DFT results

ordered GeAs0.5P0.5 [No. 186] was studied in r²SCAN+rVV10, where its net moment equals 0.00 μB/atom.
Tl2GeCl6 [No. 225] was studied in r²SCAN+rVV10, where its density equals 5.10 g/cm³, its energy above competing phases equals -8 meV/atom and its cohesive energy equals 3.04 eV/atom.